Bi2Cu2ScO4Se2 in I4/mmm by r2SCAN+rVV10 → mean net atomic charge of Bi from Bader analysis 1.81 e, mean net atomic charge of Cu from Bader analysis 0.41 e, mean net atomic charge of Sc from Bader analysis 2.17 e, mean net atomic charge of O from Bader analysis -1.29 e, mean net atomic charge of Se from Bader analysis -0.74 e
MnGeO3 in Pmma by r2SCAN+U → mean net atomic charge of Mn from Bader analysis 1.49 e, mean net atomic charge of Ge from Bader analysis 2.52 e, mean net atomic charge of O from Bader analysis -1.33 e
monoclinic Y6P5 in C2/m, no. 12 by DFT-r2SCAN → mean net atomic charge of Y from Bader analysis 1.70 e, mean net atomic charge of P from Bader analysis -1.97 e
orthorhombic KNaP3 in Fmmm, no. 69 by DFT-r2SCAN → mean net atomic charge of K from Bader analysis 0.80 e, mean net atomic charge of Na from Bader analysis 0.85 e, mean net atomic charge of P from Bader analysis -0.55 e